Relaxed structures from a DFT study of a free-standing (100) film of 6 cation layers cut from polar orthorhombic (Pca21) Hf0.5Zr0.5O2; polar axis c, Hf and Zr in alternate planes, 1×2 cell, bare, doped with 1 La for Hf and 1 F for O per 51 Å² cell

They can include metastable forms, forms that only their symmetry keeps from distorting, and reference structures, such as a clean host or a free molecule. Many lattices were held, and may come from another functional. Learned potentials proposed many of the starting structures, and made any amorphous part.

A film (1 F, 11 Hf, 1 La, 47 O and 12 Zr atoms), relaxed in r2SCAN+rVV10:
72
Lattice="5.0387 0 0 0 10.1229 0 0 0 29.5" pbc="T T F"
O 2.494 2.378 6.997
O 2.491 7.434 6.993
O 5.037 0.032 7.152
O 5.035 5.09 7.156
Zr 1.293 3.685 7.894
Zr 1.293 8.746 7.889
Hf 3.738 1.206 8.109
Hf 3.736 6.268 8.109
O 4.841 2.748 8.779
O 4.838 7.812 8.771
O 2.417 4.944 9.037
O 2.419 10.005 9.028
O 2.432 2.404 9.6
O 2.431 7.466 9.594
O 4.812 0.301 9.875
O 4.812 5.364 9.88
Zr 3.742 3.687 10.521
Zr 3.742 8.747 10.517
Hf 1.337 1.16 10.812
Hf 1.344 6.219 10.812
O 0.319 2.871 11.412
O 0.321 7.928 11.402
O 2.687 4.949 11.81
O 2.679 10.011 11.8
O 2.688 2.405 12.186
O 2.694 7.465 12.176
O 0.296 0.364 12.544
O 0.307 5.428 12.553
Zr 1.337 3.665 13.166
Zr 1.338 8.728 13.156
Hf 3.704 1.131 13.469
Hf 3.71 6.195 13.466
O 4.729 2.88 14.044
O 4.723 7.948 14.032
O 2.369 4.935 14.49
O 2.362 9.997 14.477
O 2.364 2.386 14.814
O 2.36 7.449 14.787
O 4.751 0.364 15.185
O 4.756 5.417 15.197
Zr 3.734 3.652 15.808
Zr 3.723 8.717 15.794
Hf 1.332 1.124 16.121
Hf 1.372 6.163 16.095
O 0.327 2.872 16.711
O 0.332 7.899 16.669
O 2.71 4.927 17.126
O 2.678 9.988 17.091
O 2.728 7.422 17.425
O 2.694 2.396 17.49
O 0.256 0.263 17.796
O 0.327 5.417 17.845
Zr 1.311 8.64 18.419
Zr 1.378 3.729 18.491
Hf 3.697 1.073 18.698
Hf 3.73 6.186 18.792
O 4.95 2.633 19.395
O 4.767 7.861 19.434
O 2.281 10.023 19.617
O 2.552 4.839 19.752
O 2.323 7.457 20.068
O 2.531 2.321 20.221
O 4.935 5.181 20.436
O 4.668 0.237 20.49
Zr 3.939 3.568 21.054
Zr 3.55 8.788 21.105
Hf 1.25 1.094 21.2
La 1.242 6.329 21.762
O 0.22 2.557 22.13
O 2.173 9.818 22.227
O 4.366 7.475 22.283
F 2.798 4.524 22.507

A film (1 F, 11 Hf, 1 La, 47 O and 12 Zr atoms), relaxed in r2SCAN+rVV10:
72
Lattice="5.0387 0 0 0 10.1229 0 0 0 29.5" pbc="T T F"
O 2.493 2.341 7.001
O 2.486 7.393 7.004
O 5.033 10.113 7.15
O 5.03 5.047 7.166
Zr 1.292 3.644 7.902
Zr 1.287 8.707 7.896
Hf 3.737 1.166 8.11
Hf 3.731 6.227 8.119
O 4.843 2.703 8.789
O 4.835 7.769 8.779
O 2.413 4.904 9.046
O 2.418 9.966 9.028
O 2.432 2.366 9.601
O 2.427 7.425 9.609
O 4.815 0.253 9.869
O 4.808 5.321 9.888
Zr 3.739 3.646 10.53
Zr 3.74 8.708 10.523
Hf 1.335 1.12 10.808
Hf 1.335 6.18 10.824
O 0.313 2.823 11.424
O 0.312 7.886 11.414
O 2.679 4.911 11.82
O 2.677 9.974 11.794
O 2.69 2.371 12.182
O 2.682 7.427 12.198
O 0.294 0.317 12.533
O 0.292 5.382 12.561
Zr 1.34 3.63 13.172
Zr 1.329 8.691 13.167
Hf 3.712 1.098 13.459
Hf 3.697 6.153 13.481
O 4.727 7.89 14.044
O 4.741 2.835 14.068
O 2.36 4.898 14.509
O 2.377 9.961 14.458
O 2.37 2.358 14.797
O 2.357 7.406 14.831
O 4.773 0.294 15.154
O 4.752 5.376 15.202
Zr 3.735 3.623 15.822
Zr 3.737 8.676 15.799
Hf 1.352 1.077 16.08
Hf 1.334 6.129 16.14
O 0.293 2.763 16.743
O 0.318 7.849 16.713
O 2.691 9.956 17.055
O 2.668 4.892 17.152
O 2.714 2.36 17.42
O 2.71 7.406 17.497
O 0.282 0.209 17.753
O 0.205 5.26 17.833
Zr 1.352 8.694 18.426
Zr 1.374 3.623 18.493
Hf 3.775 1.131 18.677
Hf 3.659 6.088 18.802
O 0.048 2.5 19.504
O 4.981 7.602 19.462
O 2.429 10.022 19.595
O 2.192 5.022 19.766
O 2.596 2.4 20.049
O 2.47 7.553 20.186
O 4.84 0.097 20.381
O 4.62 5.255 20.545
Hf 1.276 1.249 21.06
Zr 0.972 6.519 21.108
Zr 3.602 8.935 21.222
La 3.633 3.635 21.693
O 2.485 0.111 22.211
O 0.592 2.635 22.247
O 4.924 7.769 22.188
F 2.131 5.531 22.499

A film (1 F, 11 Hf, 1 La, 47 O and 12 Zr atoms), relaxed in r2SCAN+rVV10:
72
Lattice="5.0387 0 0 0 10.1229 0 0 0 29.5" pbc="T T F"
O 2.49 2.349 6.996
O 2.482 7.399 6.995
O 5.031 10.12 7.142
O 5.026 5.053 7.157
Zr 1.288 3.652 7.896
Zr 1.285 8.714 7.887
Hf 3.734 1.173 8.104
Hf 3.727 6.234 8.11
O 4.841 2.709 8.784
O 4.832 7.775 8.769
O 2.411 4.911 9.04
O 2.416 9.972 9.02
O 2.431 2.371 9.598
O 2.425 7.431 9.598
O 4.813 0.258 9.862
O 4.807 5.326 9.879
Zr 3.738 3.651 10.524
Zr 3.738 8.712 10.515
Hf 1.332 1.124 10.803
Hf 1.336 6.184 10.814
O 0.31 2.827 11.42
O 0.311 7.888 11.403
O 2.678 4.914 11.813
O 2.674 9.978 11.786
O 2.687 2.374 12.182
O 2.683 7.43 12.186
O 0.289 0.319 12.526
O 0.293 5.385 12.551
Zr 1.337 3.634 13.167
Zr 1.328 8.693 13.157
Hf 3.71 1.099 13.455
Hf 3.7 6.158 13.472
O 4.725 7.895 14.035
O 4.741 2.834 14.066
O 2.373 9.965 14.449
O 2.363 4.901 14.5
O 2.363 2.361 14.801
O 2.355 7.41 14.813
O 4.769 0.301 15.153
O 4.757 5.371 15.192
Zr 3.733 3.623 15.812
Zr 3.728 8.683 15.794
Hf 1.346 1.077 16.086
Hf 1.346 6.128 16.124
O 0.314 7.844 16.696
O 0.276 2.76 16.765
O 2.676 9.951 17.044
O 2.684 4.893 17.143
O 2.707 2.363 17.429
O 2.702 7.4 17.466
O 0.263 0.197 17.752
O 0.232 5.29 17.831
Zr 1.334 8.666 18.404
Zr 1.384 3.645 18.491
Hf 3.807 1.172 18.683
Hf 3.68 6.115 18.797
O 4.884 7.702 19.443
O 0.14 2.462 19.513
O 2.393 10.073 19.562
O 2.213 5.029 19.767
O 2.659 2.437 20.089
O 2.401 7.576 20.142
O 4.797 0.145 20.424
O 4.63 5.258 20.508
Hf 1.365 1.155 20.956
Zr 0.998 6.483 21.194
Zr 3.618 8.866 21.186
La 3.362 3.926 21.752
O 2.432 0.026 22.183
O 4.862 7.758 22.21
F 0.83 2.631 22.274
O 1.993 5.462 22.505

A film (1 F, 11 Hf, 1 La, 47 O and 12 Zr atoms), relaxed in r2SCAN+rVV10:
72
Lattice="5.0387 0 0 0 10.1229 0 0 0 29.6" pbc="T T F"
O 4.837 0.946 7.002
O 4.837 6.004 7.01
O 2.32 3.268 7.221
O 2.318 8.325 7.224
Zr 1.085 4.763 7.887
Zr 1.083 9.826 7.88
Hf 3.635 2.096 8.161
Hf 3.634 7.156 8.165
O 4.875 8.608 8.749
O 4.878 3.544 8.756
O 2.519 0.57 9.071
O 2.518 5.63 9.08
O 0.019 0.926 9.628
O 0.018 5.986 9.637
O 2.714 2.951 9.972
O 2.72 8.007 9.979
Zr 3.948 4.5 10.539
Zr 3.95 9.563 10.533
Hf 1.439 1.715 10.895
Hf 1.441 6.774 10.902
O 0.202 3.246 11.422
O 0.213 8.315 11.41
O 2.506 0.183 11.854
O 2.507 5.242 11.866
O 5.007 0.598 12.257
O 5.007 5.656 12.267
O 2.306 2.57 12.673
O 2.3 7.625 12.685
Zr 1.045 4.113 13.212
Zr 1.048 9.18 13.203
Hf 3.566 1.307 13.59
Hf 3.56 6.357 13.599
O 4.801 2.85 14.107
O 4.793 7.914 14.08
O 2.487 4.836 14.576
O 2.5 9.903 14.554
O 0.004 0.207 14.921
O 5.026 5.257 14.925
O 2.692 2.174 15.345
O 2.702 7.221 15.371
Zr 3.954 3.704 15.901
Zr 3.959 8.775 15.867
Hf 1.459 0.897 16.275
Hf 1.438 5.945 16.271
O 0.19 2.427 16.813
O 0.188 7.487 16.773
O 2.497 4.44 17.25
O 2.545 9.514 17.208
O 4.982 4.869 17.601
O 0.015 9.888 17.599
O 2.394 1.816 17.996
O 2.275 6.803 18.063
Zr 1.071 3.338 18.574
Zr 0.993 8.283 18.572
Hf 3.615 0.529 18.875
Hf 3.558 5.543 19.008
O 0.031 1.869 19.534
O 4.715 7.136 19.554
O 2.389 9.229 19.781
O 2.531 4.003 19.906
O 0.002 4.431 20.213
O 4.887 9.523 20.398
O 2.816 1.422 20.67
O 2.542 6.53 20.768
Zr 3.997 2.937 21.23
Zr 3.581 8.137 21.246
Hf 1.299 0.423 21.375
La 1.371 5.114 22.027
O 0.455 2.001 22.248
O 2.357 9.225 22.408
F 4.913 7.158 22.485
O 3.318 4.166 22.598

A film (1 F, 11 Hf, 1 La, 47 O and 12 Zr atoms), relaxed in r2SCAN+rVV10:
72
Lattice="5.0387 0 0 0 10.1229 0 0 0 29.5" pbc="T T F"
O 2.568 2.318 7.015
O 2.565 7.374 7.005
O 0.071 5.031 7.171
O 0.071 10.093 7.175
Zr 1.366 3.624 7.91
Zr 1.367 8.681 7.908
Hf 3.809 1.145 8.129
Hf 3.807 6.208 8.123
O 4.913 2.688 8.796
O 4.905 7.753 8.791
O 2.489 9.944 9.048
O 2.489 4.885 9.051
O 2.505 2.343 9.617
O 2.492 7.41 9.6
O 4.88 0.244 9.899
O 4.882 5.305 9.893
Zr 3.818 3.625 10.536
Zr 3.804 8.686 10.532
Hf 1.405 1.104 10.833
Hf 1.415 6.158 10.823
O 0.401 2.821 11.426
O 0.386 7.866 11.425
O 2.76 4.892 11.818
O 2.744 9.951 11.823
O 2.774 2.349 12.203
O 2.774 7.411 12.167
O 0.362 0.308 12.566
O 0.381 5.376 12.566
Zr 1.426 3.616 13.179
Zr 1.4 8.661 13.16
Hf 3.775 1.073 13.493
Hf 3.783 6.147 13.478
O 4.839 2.801 14.064
O 4.768 7.912 14.075
O 2.458 4.881 14.497
O 2.409 9.951 14.499
O 2.367 7.397 14.74
O 2.459 2.34 14.825
O 4.803 0.314 15.231
O 4.834 5.375 15.205
Zr 3.846 3.591 15.818
Zr 3.712 8.667 15.784
Hf 1.385 1.12 16.128
Hf 1.458 6.087 16.127
O 0.475 2.868 16.736
O 0.192 7.767 16.847
O 2.845 4.843 17.089
O 2.692 9.971 17.155
O 2.615 7.5 17.267
O 2.87 2.332 17.51
O 0.28 0.381 17.832
O 0.602 5.272 17.869
Zr 1.363 8.782 18.334
Zr 1.562 3.609 18.496
La 3.925 6.311 18.769
Hf 3.757 1.099 18.913
F 4.447 8.518 19.377
O 0.02 2.69 19.558
O 2.149 0.032 19.71
O 2.465 4.934 19.903
O 1.906 7.606 19.988
O 2.587 2.453 20.233
O 4.5 0.343 20.783
O 4.853 5.575 21.062
Hf 1.055 1.453 21.236
Zr 3.009 9.045 21.319
Zr 3.851 3.783 21.354
Hf 1.718 6.029 21.483
O 2.01 0.176 22.379
O 0.088 2.709 22.359
O 2.724 7.461 22.431
O 2.476 4.523 22.495

A film (1 F, 11 Hf, 1 La, 47 O and 12 Zr atoms), relaxed in r2SCAN+rVV10:
72
Lattice="5.0387 0 0 0 10.1229 0 0 0 29.6" pbc="T T F"
O 2.502 2.335 7.021
O 2.501 7.399 7.017
O 0.008 5.056 7.185
O 0.009 10.119 7.189
Zr 1.304 3.644 7.918
Zr 1.305 8.705 7.92
Hf 3.745 1.17 8.141
Hf 3.743 6.231 8.136
O 4.843 2.719 8.799
O 4.841 7.78 8.797
O 2.422 4.908 9.062
O 2.423 9.97 9.067
O 2.437 2.369 9.62
O 2.432 7.432 9.612
O 4.812 0.277 9.917
O 4.809 5.338 9.911
Zr 3.749 3.649 10.544
Zr 3.744 8.711 10.543
Hf 1.352 1.124 10.843
Hf 1.347 6.189 10.836
O 0.343 2.851 11.422
O 0.332 7.908 11.424
O 2.691 4.915 11.834
O 2.695 9.975 11.844
O 2.712 2.367 12.2
O 2.695 7.433 12.185
O 0.321 0.354 12.588
O 0.315 5.409 12.584
Zr 1.353 3.634 13.174
Zr 1.344 8.699 13.185
Hf 3.717 1.094 13.506
Hf 3.71 6.176 13.483
O 4.723 2.872 14.04
O 4.699 7.951 14.029
O 2.363 4.913 14.516
O 2.367 9.97 14.53
O 2.363 2.362 14.806
O 2.338 7.423 14.784
O 4.731 5.431 15.234
O 4.761 0.366 15.256
Zr 3.736 3.631 15.783
Zr 3.718 8.671 15.827
Hf 1.385 1.1 16.146
Hf 1.368 6.169 16.121
O 0.371 2.945 16.668
O 0.331 7.903 16.654
O 2.69 4.842 17.168
O 2.785 9.995 17.174
O 2.796 7.307 17.407
O 2.689 2.368 17.462
O 0.385 0.603 17.937
O 0.342 5.428 17.891
Zr 1.31 3.611 18.486
Hf 3.667 5.98 18.686
La 1.343 8.709 18.694
Zr 3.728 1.189 18.772
O 4.637 2.96 19.35
F 4.35 7.795 19.465
O 2.281 4.985 19.761
O 2.628 10.116 19.992
O 2.265 2.464 20.24
O 4.722 5.333 20.54
O 0.01 10.057 20.616
O 2.272 7.518 20.715
Zr 3.652 3.727 21.218
Hf 1.332 1.102 21.442
Zr 3.647 8.83 21.522
Hf 1.203 6.11 21.553
O 4.952 2.454 22.053
O 4.946 7.503 22.297
O 2.383 4.767 22.411
O 2.492 10.086 22.583

A film (1 F, 11 Hf, 1 La, 47 O and 12 Zr atoms), relaxed in r2SCAN+rVV10:
72
Lattice="5.0387 0 0 0 10.1229 0 0 0 29.5" pbc="T T F"
O 2.519 2.34 7.003
O 2.505 7.387 6.995
O 0.015 5.049 7.171
O 0.021 10.117 7.164
Zr 1.317 3.641 7.903
Zr 1.311 8.698 7.897
Hf 3.758 1.165 8.119
Hf 3.75 6.226 8.117
O 4.863 2.708 8.788
O 4.839 7.78 8.771
O 2.433 9.967 9.036
O 2.429 4.907 9.054
O 2.454 2.366 9.601
O 2.426 7.433 9.587
O 4.824 0.266 9.891
O 4.819 5.335 9.895
Zr 3.766 3.643 10.53
Zr 3.742 8.706 10.519
Hf 1.359 1.122 10.816
Hf 1.369 6.172 10.818
O 0.364 2.853 11.41
O 0.326 7.885 11.405
O 2.714 4.906 11.823
O 2.689 9.966 11.811
O 2.731 2.361 12.182
O 2.706 7.425 12.152
O 0.317 0.348 12.551
O 0.341 5.404 12.571
Zr 1.324 8.686 13.138
Zr 1.379 3.618 13.164
Hf 3.733 1.096 13.497
Hf 3.746 6.18 13.464
O 4.76 2.857 14.036
O 4.669 7.969 14.028
O 2.403 4.905 14.503
O 2.361 9.961 14.491
O 2.268 7.43 14.719
O 2.395 2.357 14.801
O 4.764 0.352 15.222
O 4.764 5.446 15.216
Zr 3.773 3.615 15.805
Zr 3.58 8.732 15.762
Hf 1.478 6.065 16.074
Hf 1.354 1.144 16.178
F 0.343 7.919 16.568
O 0.408 2.986 16.694
O 2.767 4.846 17.141
O 2.722 10.006 17.111
O 2.803 7.329 17.244
O 2.7 2.382 17.5
O 0.311 0.494 17.845
O 0.443 5.551 17.854
Zr 1.404 3.717 18.556
Hf 3.794 6.15 18.711
Zr 3.783 1.208 18.814
La 1.346 8.689 18.771
O 4.762 2.936 19.358
O 4.271 7.928 19.427
O 2.405 5.113 19.743
O 2.55 0.094 19.937
O 2.35 2.575 20.263
O 4.867 5.343 20.491
O 5.013 0.109 20.586
O 2.156 7.648 20.838
Zr 3.726 3.816 21.237
Hf 1.368 1.2 21.43
Zr 3.702 8.85 21.436
Hf 1.202 6.185 21.647
O 0.002 2.596 22.094
O 2.475 4.86 22.424
O 4.871 7.507 22.356
O 2.54 0.042 22.505

A film (1 F, 11 Hf, 1 La, 47 O and 12 Zr atoms), relaxed in r2SCAN+rVV10:
72
Lattice="5.0387 0 0 0 10.1229 0 0 0 29.5" pbc="T T F"
O 2.539 2.344 7.002
O 2.538 7.396 7.021
O 0.044 5.058 7.187
O 0.043 10.117 7.164
Zr 1.342 3.644 7.912
Zr 1.336 8.709 7.907
Hf 3.78 1.171 8.117
Hf 3.782 6.232 8.139
O 4.88 2.714 8.79
O 4.881 7.78 8.793
O 2.46 9.97 9.041
O 2.461 4.907 9.063
O 2.467 2.371 9.595
O 2.478 7.428 9.627
O 4.849 0.268 9.887
O 4.853 5.335 9.917
Zr 3.774 3.649 10.536
Zr 3.791 8.712 10.536
Hf 1.381 1.128 10.815
Hf 1.391 6.183 10.845
O 0.36 2.84 11.421
O 0.377 7.905 11.419
O 2.73 4.909 11.841
O 2.718 9.975 11.805
O 2.724 2.367 12.163
O 2.747 7.425 12.222
O 0.338 0.338 12.555
O 0.356 5.411 12.595
Zr 1.37 3.629 13.179
Zr 1.384 8.705 13.164
Hf 3.746 1.121 13.463
Hf 3.768 6.154 13.517
O 4.717 2.893 14.029
O 4.792 7.905 14.055
O 2.394 4.924 14.527
O 2.404 9.979 14.475
O 2.347 2.37 14.748
O 2.424 7.43 14.842
O 4.774 0.335 15.202
O 4.795 5.422 15.303
Zr 3.7 3.606 15.848
Zr 3.797 8.705 15.809
Hf 1.414 1.09 16.087
Hf 1.446 6.186 16.115
O 0.293 2.8 16.659
O 0.361 7.928 16.734
O 2.713 9.89 17.102
O 2.729 4.926 17.2
O 2.754 2.228 17.326
O 2.654 7.407 17.565
O 0.408 0.375 17.884
F 0.292 5.539 17.903
Zr 1.355 8.734 18.547
Hf 3.764 1.035 18.673
La 1.268 3.454 18.764
Zr 3.613 6.222 18.926
O 4.805 7.829 19.442
O 4.157 2.797 19.534
O 2.494 10.027 19.698
O 2.34 5.089 19.935
O 2.366 7.537 20.297
O 4.905 0.233 20.559
O 4.811 5.171 20.589
O 1.994 2.516 20.918
Zr 3.665 8.874 21.262
Hf 1.207 6.256 21.421
Zr 3.547 3.754 21.464
Hf 1.038 1.142 21.84
O 4.978 7.665 22.167
O 2.418 9.925 22.442
O 4.687 2.46 22.489
O 2.362 5.084 22.498

A film (1 F, 11 Hf, 1 La, 47 O and 12 Zr atoms), relaxed in r2SCAN+rVV10:
72
Lattice="5.0387 0 0 0 10.1229 0 0 0 29.5" pbc="T T F"
O 2.521 2.33 7.015
O 2.523 7.39 7.03
O 0.029 5.05 7.193
O 0.027 10.107 7.184
Zr 1.325 3.635 7.922
Zr 1.322 8.699 7.922
Hf 3.763 1.161 8.134
Hf 3.766 6.222 8.147
O 4.861 2.708 8.798
O 4.866 7.77 8.807
O 2.444 4.899 9.07
O 2.442 9.962 9.063
O 2.45 2.362 9.61
O 2.46 7.421 9.633
O 4.831 0.263 9.908
O 4.836 5.326 9.922
Zr 3.76 3.64 10.545
Zr 3.774 8.702 10.55
Hf 1.369 1.116 10.834
Hf 1.372 6.175 10.851
O 0.347 2.831 11.426
O 0.363 7.899 11.433
O 2.711 4.901 11.848
O 2.71 9.964 11.832
O 2.712 2.358 12.178
O 2.733 7.417 12.222
O 0.333 0.331 12.581
O 0.336 5.402 12.594
Zr 1.356 3.623 13.185
Zr 1.373 8.684 13.183
Hf 3.733 1.106 13.477
Hf 3.743 6.143 13.524
O 4.706 2.881 14.029
O 4.762 7.907 14.064
O 2.381 4.902 14.536
O 2.391 9.963 14.507
O 2.337 2.352 14.764
O 2.393 7.417 14.842
O 4.756 0.338 15.227
O 4.785 5.412 15.273
Zr 3.702 3.598 15.834
Zr 3.768 8.688 15.804
Hf 1.404 1.075 16.102
Hf 1.411 6.146 16.163
O 0.299 2.784 16.651
O 0.374 7.973 16.743
O 2.792 4.921 17.188
O 2.713 9.894 17.151
O 2.761 2.23 17.35
O 2.717 7.431 17.52
O 0.396 0.382 17.92
O 0.401 5.579 17.927
Zr 1.376 8.72 18.522
Hf 3.744 1.028 18.703
La 1.241 3.505 18.682
Zr 3.824 6.256 18.753
O 4.758 7.926 19.452
O 4.209 2.792 19.564
O 2.401 10.077 19.76
F 2.491 5.087 19.883
O 2.312 7.513 20.296
O 4.816 0.24 20.583
O 4.896 5.172 20.599
O 2.037 2.588 20.898
Zr 3.628 8.854 21.261
Zr 3.659 3.694 21.472
Hf 1.173 6.333 21.487
Hf 1.107 1.115 21.725
O 4.936 7.67 22.237
O 2.423 5.11 22.398
O 4.769 2.415 22.485
O 2.384 9.891 22.453

A film (1 F, 11 Hf, 1 La, 47 O and 12 Zr atoms), relaxed in r2SCAN+rVV10:
72
Lattice="5.0387 0 0 0 10.1229 0 0 0 29.5" pbc="T T F"
O 2.75 2.086 7.044
O 2.849 7.234 7.006
O 0.251 4.818 7.187
O 0.21 9.879 7.24
Zr 1.506 3.385 7.909
Zr 1.561 8.479 7.879
Hf 4.027 6.031 8.148
Hf 3.974 0.962 8.196
O 2.697 4.662 8.86
O 0.057 2.469 8.958
O 0.243 7.453 8.96
O 2.645 9.741 8.98
O 2.742 7.236 9.611
O 2.594 2.169 9.672
O 4.97 0.082 10.015
O 4.976 5.13 9.954
Zr 3.732 3.615 10.566
Hf 1.312 6.361 10.732
Zr 3.67 8.742 10.671
Hf 1.268 1.262 10.937
O 0.307 2.913 11.591
O 2.628 4.945 11.627
O 0.017 7.696 11.651
O 2.646 10.094 11.888
O 2.385 7.636 12.117
O 2.695 2.427 12.326
O 0.267 0.466 12.687
F 0.565 5.403 12.657
Zr 1.248 8.864 13.324
Zr 1.369 3.57 13.384
La 3.641 6.287 13.489
Hf 3.671 1.16 13.662
O 4.665 2.985 14.173
O 4.592 8.328 14.21
O 2.265 10.081 14.644
O 2.174 4.896 14.748
O 2.328 2.403 14.962
O 2.183 7.566 14.991
O 4.635 0.541 15.427
O 4.684 5.463 15.469
Zr 3.656 3.738 16.008
Zr 3.621 8.796 16
Hf 1.271 1.197 16.325
Hf 1.289 6.219 16.321
O 0.279 2.955 16.873
O 0.21 7.98 16.877
O 2.656 4.989 17.339
O 2.604 10.057 17.299
O 2.613 2.436 17.676
O 2.59 7.495 17.681
O 0.208 0.38 18.015
O 0.254 5.459 18.066
Zr 1.223 8.772 18.648
Zr 1.251 3.723 18.678
Hf 3.638 1.161 18.949
Hf 3.648 6.226 18.947
O 4.735 2.805 19.565
O 4.717 7.883 19.572
O 2.342 4.972 19.907
O 2.309 10.035 19.878
O 2.365 2.411 20.442
O 2.354 7.47 20.446
O 4.744 0.218 20.649
O 4.769 5.271 20.662
Zr 3.679 3.733 21.406
Zr 3.673 8.789 21.397
Hf 1.233 1.128 21.504
Hf 1.243 6.189 21.526
O 5.023 2.54 22.288
O 5.014 7.601 22.289
O 2.425 4.932 22.494
O 2.41 9.995 22.474

A film (1 F, 11 Hf, 1 La, 47 O and 12 Zr atoms), relaxed in r2SCAN+rVV10:
72
Lattice="5.0387 0 0 0 10.1229 0 0 0 29.5" pbc="T T F"
O 2.569 2.237 6.996
O 2.617 7.382 6.997
O 0.119 5.049 7.152
O 0.063 10.058 7.211
Zr 1.352 3.572 7.847
Zr 1.355 8.631 7.902
Hf 3.8 1.117 8.149
Hf 3.84 6.206 8.115
O 4.902 2.672 8.83
O 2.597 4.769 8.83
O 4.932 7.739 8.919
O 2.497 9.876 8.99
O 2.44 2.299 9.625
O 2.475 7.343 9.599
O 4.886 5.293 9.913
O 4.831 0.273 9.989
Zr 3.7 3.678 10.471
Zr 3.626 8.772 10.557
Hf 1.245 1.29 10.92
Hf 1.236 6.346 10.879
O 0.251 2.96 11.538
O 2.653 4.984 11.601
O 0.05 7.883 11.617
O 2.633 0.036 11.863
O 2.464 7.706 12.121
O 2.641 2.506 12.289
O 0.251 0.518 12.697
O 0.636 5.558 12.781
Zr 1.291 3.729 13.285
Zr 1.246 8.901 13.251
La 3.651 6.29 13.437
Hf 3.612 1.229 13.571
O 4.607 3.098 14.165
O 4.704 8.276 14.263
O 2.285 10.081 14.61
O 2.279 2.395 14.931
O 2.235 4.897 14.874
O 2.311 7.571 15.073
O 4.612 0.603 15.383
F 4.748 5.478 15.543
Zr 3.592 3.594 15.999
Zr 3.707 8.843 15.97
Hf 1.273 1.172 16.269
Hf 1.474 6.246 16.383
O 0.306 2.963 16.851
O 0.242 7.92 16.889
O 2.591 10.033 17.284
O 2.802 4.966 17.373
O 2.636 2.403 17.638
O 2.629 7.456 17.74
O 0.187 0.322 17.96
O 0.353 5.45 18.06
Zr 1.235 8.754 18.629
Zr 1.27 3.699 18.666
Hf 3.65 1.113 18.93
Hf 3.721 6.173 18.978
O 4.766 2.755 19.535
O 4.787 7.826 19.601
O 2.394 4.914 19.917
O 2.345 9.978 19.87
O 2.402 2.353 20.423
O 2.441 7.397 20.497
O 4.789 0.167 20.615
O 4.832 5.203 20.656
Zr 3.719 3.672 21.395
Zr 3.738 8.732 21.406
Hf 1.278 1.067 21.49
Hf 1.303 6.126 21.541
O 0.029 2.478 22.268
O 0.036 7.542 22.303
O 2.48 4.86 22.504
O 2.464 9.948 22.466
